Crystal	Symmetry	Functional	Remark	Result	experiment
Cs2GeO2Se	P-1	r²SCAN+rVV10	-	density 4.65 g/cm³; energy above competing phases 18 meV/atom; cohesive energy 4.01 eV/atom	-
cubic aluminum(111)/orthorhombic copper germanium telluride (101) stack	-	r²SCAN+rVV10	-	work of separation 1.31 J/m²; shortest distance across 2.50 Å; contact potential -0.567 eV	-
Cu3SiTe4	I-42m	r²SCAN+rVV10	-	energy of formation -0.1 eV per atom	-
cubic vanadium(110)/hexagonal Sc5Ge3(10-10) stack	-	r²SCAN+rVV10	-	work of separation 3.73 J/m²; shortest distance across 2.49 Å; contact potential 0.371 eV	-
lead(111)–monolayer palladium diselenide interface	-	r²SCAN+rVV10 with HSE06 band edges	this method failed a lab check: a barrier's change between two contacts, against spectra	electron barrier 0.681 eV; hole barrier 1.56 eV	-
orthorhombic silicon diselenide (010) on cubic YAG(100)	-	r²SCAN+rVV10 with HSE06 band edges	-	valence offset (film less substrate) 0.848 eV; conduction offset (film less substrate) -2.74 eV	-
platinum(111) on top of baddeleyite-structured hafnium oxide (−111)	-	r²SCAN+rVV10 with HSE06 band edges	-	electron barrier 2.75 eV	Pt on HfO2: Schottky barrier for electrons 3.3 eV (film, from band gap minus valence band offset, XPS)
Pnma NiSi(001) on R3m MoS2(0001)	-	r²SCAN+rVV10	-	shortest distance across 2.26 Å; interface dipole -0.161 eV	-